Simulation summary

amorphous mixed oxide of indium, gallium and zinc in the atomic proportions 1:2:1, O atom (bonded to 1 In, 2 Ga and 1 Zn at 1.90 to 2.19 Å), no defects, quench #8; r2SCAN meta-GGA (remark: such values missed their lab check; a learned potential made the glass); quadrupole coupling C_Q of ¹⁷O -1.18 MHz; field-gradient asymmetry η 0.33
amorphous indium-zinc oxide (1:2 In:Zn), O atom (bonded to 3 In and 1 Zn; 2.36 Å from the defect) at an O vacancy with two H 4.3 Å away (charge 0; as two H on metals; the missing O was bonded to 4 In; the metals nearest to the vacant site are In at 2.2 Å, In at 2.7 Å, In at 2.7 Å, In at 2.9 Å and Zn at 3.0 Å); HSE06 on r2SCAN geometries (remark: such values missed their lab check; a learned potential made the glass; includes a lasting rearrangement of the glass); quadrupole coupling C_Q of ¹⁷O 2.70 MHz
amorphous Ga-Zn oxide (Ga:Zn = 1:1), O atom (bonded to 2 Ga and 1 Zn at 1.84 to 1.95 Å), defect-free, quenched sample 6; r2SCAN meta-GGA (remark: such values missed their lab check; a learned potential made the glass); quadrupole coupling C_Q of ¹⁷O 4.44 MHz; field-gradient asymmetry η 0.27
amorphous indium-gallium oxide (2:1 In:Ga), O atom (bonded to 3 In and 1 Ga; 3.20 Å from the defect) at interstitial H (charge +1; as a hydroxyl; nearest metals Ga at 2.4 Å, In at 2.6 Å, Ga at 2.8 Å, Ga at 2.9 Å and In at 3.0 Å); HSE06 on r2SCAN geometries (remark: such values missed their lab check; a learned potential made the glass); quadrupole coupling C_Q of ¹⁷O 3.24 MHz
amorphous mixed oxide of indium, gallium and zinc in the atomic proportions 3:2:1, O atom (bonded to 2 In and 1 Zn at 1.89 to 2.07 Å), no defects, quench #8; HSE06 on r2SCAN geometries (remark: such values missed their lab check; a learned potential made the glass); quadrupole coupling C_Q of ¹⁷O 4.41 MHz
amorphous mixed oxide of indium, gallium and zinc in the atomic proportions 4:1:1, O atom (bonded to 1 In, 1 Ga and 1 Zn; 2.80 Å from the defect) at an O vacancy holding two H (charge 0; as two H on metals; the missing O was bonded to 3 In; nearest metals In at 2.1 Å, In at 2.2 Å, In at 2.2 Å, In at 3.0 Å and In at 3.4 Å); LAK on r2SCAN geometries (remark: such values missed their lab check; a learned potential made the glass); quadrupole coupling C_Q of ¹⁷O 4.19 MHz
amorphous mixed oxide of indium, gallium and zinc in the atomic proportions 1:1:4, O atom (bonded to 2 In and 2 Zn; 2.76 Å from the defect) (the higher in coupling of 2 such) at an O vacancy holding two H (charge 0; as two H on metals; the missing O was bonded to 2 In and 2 Zn; nearest metals In at 2.0 Å, Zn at 2.1 Å, Zn at 2.2 Å, In at 2.9 Å and Ga at 3.1 Å); r2SCAN meta-GGA (remark: such values missed their lab check; a learned potential made the glass; the sign means little, as η is near 1); quadrupole coupling C_Q of ¹⁷O 2.98 MHz; field-gradient asymmetry η 0.91
amorphous Ga-Zn oxide (Ga:Zn = 5:1), O atom (bonded to 3 Ga and 1 Zn at 1.89 to 2.07 Å), defect-free, quenched sample 3; HSE06 on r2SCAN geometries (remark: such values missed their lab check; a learned potential made the glass; the sign means little, as η is near 1); quadrupole coupling C_Q of ¹⁷O 2.47 MHz
amorphous gallium-zinc oxide (1:2 Ga:Zn), O atom (bonded to 2 Ga and 1 Zn; 2.75 Å from the defect) at an O vacancy holding one H (charge +1; as H on metal; the missing O was bonded to 2 Ga and 1 Zn; nearest metals Zn at 1.9 Å, Ga at 2.0 Å, Ga at 2.4 Å, Zn at 3.2 Å and Ga at 3.3 Å); HSE06 on r2SCAN geometries (remark: such values missed their lab check; a learned potential made the glass; the sign means little, as η is near 1); quadrupole coupling C_Q of ¹⁷O -5.84 MHz
amorphous mixed oxide of indium, gallium and zinc in the atomic proportions 1:4:1, O atom (bonded to 3 Ga; 2.84 Å from the defect) at an O vacancy holding two H (charge +2; as one H on metal and a hydroxyl; the missing O was bonded to 1 In, 1 Ga and 2 Zn; nearest metals Zn at 1.9 Å, Zn at 2.0 Å, Ga at 2.2 Å, In at 2.4 Å and Ga at 3.5 Å); LAK on r2SCAN geometries (remark: such values missed their lab check; a learned potential made the glass; the structure isn't a minimum in HSE06); quadrupole coupling C_Q of ¹⁷O 4.93 MHz
amorphous In-Ga oxide (In:Ga = 1:2), O atom (bonded to 1 In and 2 Ga; 2.97 Å from the defect) at interstitial H (charge -1; as a hydroxyl; nearest metals Ga at 2.4 Å, Ga at 2.5 Å, Ga at 2.8 Å, In at 2.9 Å and In at 3.2 Å); r2SCAN meta-GGA (remark: such values missed their lab check; a learned potential made the glass; metals trap two of the electrons, and in HSE06 such forms are almost never as stable as charge +1; includes a lasting rearrangement of the glass); quadrupole coupling C_Q of ¹⁷O 4.62 MHz; field-gradient asymmetry η 0.19
amorphous mixed oxide of indium, gallium and zinc in the atomic proportions 1:1:2, O atom (bonded to 2 In and 2 Zn; 2.52 Å from the defect) at interstitial H (charge -1; as H on metal; nearest metals Zn at 1.8 Å, Zn at 1.8 Å, Zn at 2.5 Å, Zn at 2.7 Å and In at 3.0 Å); r2SCAN meta-GGA (remark: such values missed their lab check; a learned potential made the glass; usually not the lowest form at this charge); quadrupole coupling C_Q of ¹⁷O 1.70 MHz; field-gradient asymmetry η 0.57
amorphous mixed oxide of indium, gallium and zinc in the atomic proportions 5:1:6, O atom (bonded to 2 In and 2 Zn at 2.00 to 2.34 Å), no defects, quench #6; HSE06 on r2SCAN geometries (remark: such values missed their lab check; a learned potential made the glass; the sign means little, as η is near 1); quadrupole coupling C_Q of ¹⁷O -2.84 MHz
amorphous indium-zinc oxide (1:3 In:Zn), O atom (bonded to 1 In and 3 Zn; 2.74 Å from the defect) at an O vacancy holding one H (charge -1; as H on metal; the missing O was bonded to 1 In and 3 Zn; nearest metals In at 1.7 Å, Zn at 1.9 Å, Zn at 2.0 Å, Zn at 2.2 Å and Zn at 3.1 Å); HSE06 on r2SCAN geometries (remark: such values missed their lab check; a learned potential made the glass; it may ionize in a larger cell; metals trap two of the electrons, and in HSE06 such forms are almost never as stable as charge +1); quadrupole coupling C_Q of ¹⁷O -4.21 MHz
amorphous mixed oxide of indium, gallium and zinc in the atomic proportions 2:1:3, O atom (bonded to 2 In and 2 Zn; 3.37 Å from the defect) at an O vacancy (charge +2; the missing O was bonded to 2 In and 1 Zn; nearest metals Zn at 2.1 Å, In at 2.4 Å, In at 2.8 Å, Zn at 3.1 Å and Zn at 3.1 Å); r2SCAN meta-GGA (remark: such values missed their lab check; a learned potential made the glass; includes a lasting rearrangement of the glass); quadrupole coupling C_Q of ¹⁷O -2.85 MHz; field-gradient asymmetry η 0.75
amorphous mixed oxide of indium, gallium and zinc in the atomic proportions 1:3:2, O atom (bonded to 2 In, 1 Ga and 1 Zn at 1.88 to 2.22 Å), no defects, quench #8; r2SCAN meta-GGA (remark: such values missed their lab check; a learned potential made the glass; the sign means little, as η is near 1); quadrupole coupling C_Q of ¹⁷O 2.96 MHz; field-gradient asymmetry η 0.93
amorphous indium-gallium oxide (1:5 In:Ga), O atom (bonded to 3 Ga; 3.29 Å from the defect) at an O vacancy (charge +2; the missing O was bonded to 3 Ga; nearest metals Ga at 1.9 Å, Ga at 2.2 Å, Ga at 2.8 Å, Ga at 3.0 Å and Ga at 3.3 Å); r2SCAN meta-GGA (remark: such values missed their lab check; a learned potential made the glass; includes a lasting rearrangement of the glass); quadrupole coupling C_Q of ¹⁷O 5.73 MHz; field-gradient asymmetry η 0.39
amorphous indium-zinc oxide (2:1 In:Zn), O atom (bonded to 3 In and 1 Zn; 2.99 Å from the defect) at interstitial H (charge -1; as H on metal; nearest metals Zn at 1.7 Å, In at 2.1 Å, In at 3.0 Å, Zn at 3.3 Å and In at 3.9 Å); r2SCAN meta-GGA (remark: such values missed their lab check; a learned potential made the glass; usually not the lowest form at this charge); quadrupole coupling C_Q of ¹⁷O 3.23 MHz; field-gradient asymmetry η 0.32
amorphous Ga-Zn oxide (Ga:Zn = 1:5), O atom (of a hydroxyl; neighbours Zn at 2.01 Å (which has 4 O), Zn at 2.01 Å (4 O), Zn at 2.04 Å (4 O); H at 0.977 Å; 0.98 Å from the defect) at interstitial H (charge +1; as a hydroxyl; nearest metals Zn at 2.4 Å, Zn at 2.5 Å, Zn at 2.6 Å, Zn at 2.6 Å and Ga at 2.8 Å); r2SCAN meta-GGA (remark: such values missed their lab check; a learned potential made the glass); quadrupole coupling C_Q of ¹⁷O -5.58 MHz; field-gradient asymmetry η 0.23
amorphous InGaZnO$_4$ quenched at 270 K/ps, O atom (bonded to 3 Ga; 3.20 Å from the defect) at interstitial H (charge +1; as a hydroxyl; nearest metals Zn at 2.3 Å, Zn at 2.6 Å, In at 2.7 Å, Ga at 2.7 Å and Zn at 2.7 Å); LAK on r2SCAN geometries (remark: such values missed their lab check; a learned potential made the glass); quadrupole coupling C_Q of ¹⁷O 3.84 MHz
amorphous In-Ga-Zn oxide (In:Ga:Zn = 5:1:3), O atom (bonded to 3 In and 1 Zn at 2.03 to 2.22 Å), defect-free, quenched sample 6; HSE06 on r2SCAN geometries (remark: such values missed their lab check; a learned potential made the glass); quadrupole coupling C_Q of ¹⁷O -1.50 MHz
amorphous indium-zinc oxide (1:1 In:Zn), O atom (bonded to 2 In and 2 Zn; 2.91 Å from the defect) at an O vacancy holding one H (charge +1; as H on metal; the missing O was bonded to 3 In and 1 Zn; nearest metals Zn at 1.8 Å, In at 2.2 Å, In at 2.3 Å, In at 2.8 Å and In at 2.9 Å); LAK on r2SCAN geometries (remark: such values missed their lab check; a learned potential made the glass; the sign means little, as η is near 1); quadrupole coupling C_Q of ¹⁷O 3.13 MHz
amorphous Ga2O3, O atom (bonded to 3 Ga; 2.33 Å from the defect) at an O vacancy (charge +2; the missing O was bonded to 4 Ga; nearest metals Ga at 2.1 Å, Ga at 2.2 Å, Ga at 2.3 Å, Ga at 2.5 Å and Ga at 3.4 Å); HSE06 on r2SCAN geometries (remark: such values missed their lab check; a learned potential made the glass); quadrupole coupling C_Q of ¹⁷O 7.72 MHz
amorphous form of In$_2$O$_3$, O atom (bonded to 4 In at 2.09 to 2.42 Å), no defects, quench #7; r2SCAN meta-GGA (remark: such values missed their lab check; a learned potential made the glass); quadrupole coupling C_Q of ¹⁷O -2.44 MHz; field-gradient asymmetry η 0.64
amorphous mixed oxide of indium, gallium and zinc in the atomic proportions 1:3:6, O atom (bonded to 4 Zn; 2.80 Å from the defect) at an O vacancy holding one H (charge +1; as H on metal; the missing O was bonded to 2 Ga and 2 Zn; nearest metals Zn at 1.8 Å, Ga at 1.9 Å, Ga at 2.4 Å, Zn at 2.4 Å and Ga at 3.5 Å); r2SCAN meta-GGA (remark: such values missed their lab check; a learned potential made the glass; the sign means little, as η is near 1); quadrupole coupling C_Q of ¹⁷O 1.82 MHz; field-gradient asymmetry η 0.95
amorphous In-Ga-Zn oxide (In:Ga:Zn = 3:1:1), O atom (bonded to 4 In; 2.68 Å from the defect) at an O vacancy holding two H (charge +2; as one H on metal and a hydroxyl; the missing O was bonded to 3 In and 1 Zn; nearest metals In at 2.1 Å, In at 2.2 Å, Zn at 2.7 Å, In at 2.7 Å and Zn at 2.9 Å); LAK on r2SCAN geometries (remark: such values missed their lab check; a learned potential made the glass); quadrupole coupling C_Q of ¹⁷O 2.63 MHz
amorphous mixed oxide of indium, gallium and zinc in the atomic proportions 2:3:1, O atom (bonded to 1 In and 2 Ga at 1.82 to 2.17 Å), no defects, quench #6; HSE06 on r2SCAN geometries (remark: such values missed their lab check; a learned potential made the glass); quadrupole coupling C_Q of ¹⁷O 5.09 MHz
amorphous indium-gallium oxide (1:1 In:Ga), O atom (neighbours Ga at 1.81 Å (which has 4 O), Ga at 1.92 Å (5 O), In at 2.22 Å (5 O); 3.31 Å from the defect) at an O vacancy holding one H (charge -1; as H on metal; the missing O was bonded to 3 In and 1 Ga; nearest metals Ga at 1.5 Å, In at 2.4 Å, In at 2.4 Å, In at 2.5 Å and Ga at 3.6 Å); r2SCAN meta-GGA (remark: such values missed their lab check; a learned potential made the glass; it may ionize in a larger cell; metals trap two of the electrons, and in HSE06 such forms are almost never as stable as charge +1; the sign means little, as η is near 1); quadrupole coupling C_Q of ¹⁷O -5.37 MHz; field-gradient asymmetry η 0.99
amorphous mixed oxide of indium, gallium and zinc in the atomic proportions 2:1:2, O atom (bonded to 1 In and 3 Zn; 3.46 Å from the defect) at interstitial H (charge -1; as a hydroxyl; nearest metals Zn at 2.4 Å, In at 2.5 Å, Zn at 2.6 Å, Zn at 3.0 Å and In at 3.0 Å); LAK on r2SCAN geometries (remark: such values missed their lab check; a learned potential made the glass; it may ionize in a larger cell; metals trap two of the electrons, and in HSE06 such forms are almost never as stable as charge +1; includes a lasting rearrangement of the glass); quadrupole coupling C_Q of ¹⁷O -1.66 MHz
amorphous In-Zn oxide (In:Zn = 5:1), O atom (neighbours In at 2.15 Å (which has 5 O), In at 2.24 Å (6 O), In at 2.37 Å (4 O), In at 2.45 Å (6 O); 3.46 Å from the defect) at an O vacancy holding one H (charge -1; as H on metal; the missing O was bonded to 3 In; nearest metals In at 1.7 Å, In at 1.9 Å, In at 2.3 Å, Zn at 3.0 Å and In at 3.8 Å); r2SCAN meta-GGA (remark: such values missed their lab check; a learned potential made the glass; it may ionize in a larger cell; metals trap two of the electrons, and in HSE06 such forms are almost never as stable as charge +1); quadrupole coupling C_Q of ¹⁷O -3.09 MHz; field-gradient asymmetry η 0.46
amorphous In-Zn oxide (In:Zn = 1:5), O atom (bonded to 4 Zn at 1.97 to 2.00 Å), defect-free, quenched sample 5; r2SCAN meta-GGA (remark: such values missed their lab check; a learned potential made the glass; the sign means little, as η is near 1); quadrupole coupling C_Q of ¹⁷O 2.14 MHz; field-gradient asymmetry η 0.95
amorphous In-Ga-Zn oxide (In:Ga:Zn = 10:1:1), O atom (bonded to 2 In and 1 Ga at 1.82 to 2.14 Å), defect-free, quenched sample 5; HSE06 on r2SCAN geometries (remark: such values missed their lab check; a learned potential made the glass); quadrupole coupling C_Q of ¹⁷O 3.59 MHz